{"compound": "m-HfO2", "system": "defect pair of Al replacing Hf and Nb replacing Hf, charge -1, spin 1/2, about C1 symmetry, nucleus: O with 1 Nb at 2.02 Å and 2 Hf at 2.08 to 2.12 Å, 2.02 Å from the atom with the most spin", "method": "r2SCAN on HSE06 geometries", "quadrupole coupling eQVzz/h of ¹⁷O [MHz]": -1.28, "net spin on the atom (in its Voronoi cell) [electrons]": 0.028}
{"compound": "amorphous Ga-Zn-O with Ga:Zn = 5:1", "system": "O atom (bonded to 2 Ga; 2.68 Å from the defect) at an O vacancy holding one H (charge +1; as H on metal; the missing O was bonded to 3 Ga; nearest metals Ga at 1.6 Å, Ga at 2.0 Å, Ga at 3.0 Å, Ga at 3.1 Å and Zn at 3.3 Å)", "method": "DFT (r2SCAN)", "remark": "such values missed their lab check; a learned potential made the glass; includes a lasting rearrangement of the glass", "quadrupole coupling C_Q of ¹⁷O [MHz]": -5.13, "field-gradient asymmetry η": 0.62}
{"compound": "MgZnSe2", "space_group": "P-4m2", "system": "P replacing Zn, ordered alloy", "method": "G0W0@r2SCAN + r2SCAN+rVV10 relaxation energies", "remark": "a charge may not be stable; an unsure finite-size correction; the host's gap may be too narrow; not converged with the cell's size; not checked against measurements", "transition level above valence band (+3/+2) [eV]": 0.68}
{"compound": "amorphous Nb2O5", "system": "reaction Nb-O + CH3OH → Nb-OCH3 + H-O of one molecule with one Nb-O bond, at one 2.05 Å bond picked for a low transition state, with the attacked Nb bonded to 6 O, and the leaving O to 2 Nb at an angle of 135° to the bond, with the molecule beside it, before it reacts", "method": "r2SCAN+rVV10", "remark": "a learned potential made the glass", "distance from the attacked Nb to the leaving O [Å]": 2.07, "distance from the attacked Nb to the molecule's O [Å]": 2.27, "distance from the molecule's O to the transferred H [Å]": 0.98, "distance from the leaving O to the transferred H [Å]": 2.77}
{"compound": "interstitial Li in amorphous Ta50C25N25", "system": "geometry-optimized from the largest cavities, site average", "method": "PBEsol on r2SCAN geometries", "remark": "the same calculation in r2SCAN missed its lab check; a learned potential made the glass; other atoms move most in some hops; the glass settled further at some sites; single hops understate the barrier to diffusion", "barrier of the easiest single hop [eV]": 1.72, "solution energy at the easiest hop's saddle (against bulk Li) [eV]": 1.03}
{"compound": "HCOOH* → HCOO* + H* on Ir(211) at a MeCp precoverage of 1.6 nm⁻²", "system": "supercell area of 1.82 nm²", "method": "RPBE//rev-vdW-DF2", "remark": "not checked against measurements", "reaction energy (each species adsorbed separately) [eV]": -1.19}
{"compound": "TiN(111), with a full layer of O in the places of the next N, and H on one O in three", "system": "reaction O-H* + WF6 → O-WF5* + HF (first ligand exchange), 0.93 nm² cell", "method": "transition-state theory on RPBE//r2SCAN+rVV10", "remark": "r2SCAN+rVV10 missed its lab check on barriers", "log10 of the rate constant of crossing the barrier in s⁻¹ (from the adsorbed state, 300 °C)": 0.5, "log10 of the rate constant of crossing the barrier in s⁻¹ (from the adsorbed state, 400 °C)": 2.2}
{"compound": "1.56 at.% Zn-substituted Ge (Fd-3m, impurity density 6.8×10²⁰ cm⁻³)", "system": "periodically repeated neutral dopants, lattice constants fixed at the undoped r2SCAN values, no SOC, L-point conduction band edge", "method": "HSE06 on r2SCAN geometries", "remark": "not checked against measurements", "energy of the conduction valley at Γ relative to the band edge (undoped host) [eV]": -0.043, "change on doping in the energy of the conduction valley at Γ relative to the band edge [eV]": 0.027, "energy of the conduction valley at 0.81 of the way from Γ to X relative to the band edge (undoped host) [eV]": 0.323, "change on doping in the energy of the conduction valley at 0.81 of the way from Γ to X relative to the band edge [eV]": -0.009}
{"compound": "8-formula-unit CaTiO3 perovskite supercell with 6 Ba substituted for Ca and 6 Hf for Ti", "system": "single SQS, zero stress, space group P1", "method": "DFT-PBEsol", "remark": "not checked against measurements", "highest zone-center optical phonon (40-atom cell, no LO-TO splitting) [cm-1]": 824}
{"compound": "O3/α-cristobalite SiO2(101) with 4.9 Cl nm⁻²", "system": "adsorbed without dissociation, 0.61/nm²", "method": "ωB97M-V//r2SCAN+rVV10", "remark": "not checked against measurements; at best metastable, as a reacted form is lower in r2SCAN+rVV10", "adsorption energy (negative if bound) [eV]": -0.25}
{"compound": "solid Fe(C7H6N)(C5H5) (C7H6N has SMILES N#CC[c-]1cccc1)", "system": "molecular crystal, space group P21/c, 4 formula units per primitive cell", "method": "rev-vdW-DF2", "mean Fe-C bond length [Å]": 2.032, "shortest intermolecular N-H contact [Å]": 2.46, "shortest intermolecular C-H contact [Å]": 2.67, "shortest intermolecular C-C contact [Å]": 3.42, "shortest intermolecular Fe-C contact [Å]": 4.37}
{"compound": "Si–N bond cleavage in Si(NH2)F2-N(SiH3)2 (a silicon nitride cluster model) by OH⁻ with N(CH3)4⁺ in aqueous solution", "system": "with 3 extra water molecules treated explicitly, 1 mol L⁻¹ preassembled etchant, via an associative pathway", "method": "ωB97M-V/SMD//B3LYP-D4", "remark": "this method missed its lab check; ωB97M-V's Si-N barriers are far below those from measured etch rates", "Gibbs energy barrier at 25 °C (largest rise from the reactants or any minimum reached first) [kJ/mol]": 65.1, "log10 of the Eyring rate per bond in s⁻¹ (25 °C, 1 mol/L of preassociated etchant)": 1.4}